DFT-HSE06 run on monoclinic Ge2Si (P21), V_Ge⁰ defect (site 4 of 4), silicon-rich, 24 atoms/cell (remark: doubtful: it includes the strain energy of another functional's geometry) finished: formation enthalpy = 3.04 eV
DFT-HSE06 run on cubic CaF6Mn (Fm-3m), (001) slab, thickness t = 4.0 Å finished: VBM depth below vacuum = 9.93 eV
DFT (LDA) run on CrSi2-type Ge2Ta, (11-20) slab, thickness t = 4.1 Å (remark: doubtful: it includes the strain energy of another functional's geometry) finished: surface energy γ = 1.73 J m-2
DFT-PBEsol run on rhombohedral Al4Co2PtRu (R-3m), (11-20) slab, thickness t = 8.3 Å finished: average nearest-neighbour interatomic distance = 2.471 angstrom, slab thickness d between the centres of the outermost atoms = 6.453 angstrom, minimum nearest-neighbour distance = 2.401 angstrom
HISS+SOC run on zinc-blende BePo (F-43m), (110) surface, 10.3 Å film finished: calculated electronic band gap = 1.47 eV
EAM (force field) run on PtAg2 (P-3m1), (10-11) surface, 4.6 Å film finished: surface energy γ = 1.57 J m-2
DFT-HSE06 run on trigonal BiCdCl6K (P312), Cl_i⁰ defect, supercell size: 27 atoms finished: maximum atomic displacement in the host lattice = 1.190 angstrom
DFT (LDA) run on monoclinic Ga5InS4Se2 (Cm), two-dimensional crystal, thickness 1 layer finished: m_e* = 0.18 m_0